First-principles data

crystal & system & method & remark & result \\
\hline
the reaction CH3CH(CH3)OH* → CH3C(CH3)OH* + H* on Ru(0001) & - & rev-vdW-DF2 & this method missed its lab check & intrinsic activation energy of the surface step, from the adsorbed reactant 0.81 eV; transition-state level on the energy profile, with the gas-phase reactant as zero -0.10 eV \\
the reaction Cu(hfac)2* → Cu(CF3C(O)CC(CF3)O)(hfac)* + H* on Al-terminated θ-CuAl2(001) precovered with 0.5 hfac per nm² & 1.83 nm² cell, hfac: hexafluoroacetylacetonate & rev-vdW-DF2 & this method missed its lab check on clean surfaces' barriers; an adsorbed state may be short-lived; it may split as it lands; the surface itself rearranges & intrinsic activation energy of the surface step, from the adsorbed reactant 2.48 eV \\
the reaction Ti(CH3)2* → Ti(CH3)* + CH3* on Si-terminated C49-TiSi2(021) (axes a < c < b) & - & r²SCAN+rVV10//rev-vdW-DF2 & the same calculation in rev-vdW-DF2 missed its lab check; a bond is so stretched that an adsorbate may be little more than its pieces; the path may not begin at the reactant's pose; DFT didn't follow the whole path & intrinsic activation energy of the surface step, from the adsorbed reactant 0.19 eV \\
AlH(CH₃)₂(ads) → Al(CH₃)₂(ads) + H(ads) on IrAl(110) with mixed Al/Ir termination & - & optB88-vdW//rev-vdW-DF2 & the same calculation in rev-vdW-DF2 missed its lab check; a bond is so stretched that an adsorbate may be little more than its pieces; it probably has a faster way to split & intrinsic activation energy of the surface step, from the adsorbed reactant 0.33 eV \\
*CH₃O → *HCHO + *H over Mo(321) & - & r²SCAN+rVV10//rev-vdW-DF2 & the same calculation in rev-vdW-DF2 missed its lab check & intrinsic activation energy of the surface step, from the adsorbed reactant 0.70 eV \\
RhH(CO)₄(a) → RhH(CO)₃(a) + CO(a) on the rhodium (111) surface & - & optB88-vdW//rev-vdW-DF2 & the same calculation in rev-vdW-DF2 missed its lab check; a bond is so stretched that an adsorbate may be little more than its pieces; the barrier may be far too high, as the path may not begin at the reactant's lowest pose; it probably has a faster way to split & intrinsic activation energy of the surface step, from the adsorbed reactant 0.28 eV \\
elementary step *HI → *H + *I on the Si-terminated tetragonal MoSi₂(112) surface & - & optB88-vdW//rev-vdW-DF2 & the same calculation in rev-vdW-DF2 missed its lab check & intrinsic activation energy of the surface step, from the adsorbed reactant 0.07 eV; transition-state level on the energy profile, with the gas-phase reactant as zero -0.30 eV \\
elementary step CH₃OH* → CH₂OH* + H* on the Si-terminated (011) surface of MnP-type RhSi (axes b < a < c) & - & optB88-vdW//rev-vdW-DF2 & the same calculation in rev-vdW-DF2 missed its lab check & intrinsic activation energy of the surface step, from the adsorbed reactant 1.52 eV; transition-state level on the energy profile, with the gas-phase reactant as zero 0.61 eV \\
step c-[CH₂CH₂CH₂CHCH₂CH₂CHCH](ad) → cod(ad) + H(ad) on the (111) facet of Ir & cod: 1,5-cyclooctadiene & optB88-vdW//rev-vdW-DF2 & the same calculation in rev-vdW-DF2 missed its lab check & intrinsic activation energy of the surface step, from the adsorbed reactant 0.85 eV \\
SiF₂CH₃* → CH₃* + SiF₂* reaction on silicon-terminated IrSi(011) (axes b < a < c) & - & optB88-vdW//rev-vdW-DF2 & the same calculation in rev-vdW-DF2 missed its lab check & intrinsic activation energy of the surface step, from the adsorbed reactant 0.71 eV \\
CH₃NH₂(ads) → CH₃NH(ads) + H(ads) on CoSi₂(110) with mixed Co/Si termination & - & r²SCAN+rVV10//rev-vdW-DF2 & the same calculation in rev-vdW-DF2 missed its lab check & intrinsic activation energy of the surface step, from the adsorbed reactant 0.85 eV; transition-state level on the energy profile, with the gas-phase reactant as zero -0.49 eV \\
CHCHCH(a) → C₂H₂(a) + CH(a), TiN(100), N/Ti termination & - & RPBE//rev-vdW-DF2 & - & intrinsic activation energy of the surface step, from the adsorbed reactant 2.27 eV \\
MoO₂(NH₃)* → MoO₂(NH₂)* + H* on the Mo/N-terminated β-Mo₂N(001) surface & - & rev-vdW-DF2 & this method missed its lab check & intrinsic activation energy of the surface step, from the adsorbed reactant 1.30 eV \\
AlI₃(ads) → AlI₂(ads) + I(ads) on CoAl(110) with mixed Al/Co termination & - & optB88-vdW//rev-vdW-DF2 & the same calculation in rev-vdW-DF2 missed its lab check; an adsorbate has partly split; it probably has a faster way to split & intrinsic activation energy of the surface step, from the adsorbed reactant 0.08 eV \\